Computed values

β-Si3N4(0001) with 6.0 NH2 and 6.0 NH per nm², C atom (in a molecule with no bond to the surface; bonded to 2 O and C) of intact adsorbed tBuCOOH, coverage 0.67 per nm²
functional: r²SCAN ΔSCF on r²SCAN+rVV10 geometries
remark: not checked against measurements
initial-state part of the C 1s shift (relative to C bonded to 2 O and C in gaseous tBuCOOH): -0.97 eV